DFT results

DFT (LDA) predicts that Cl₂H₄MnO₂ (C2/m, No. 12) has a magnetic moment of 0.6 μ_B/atom.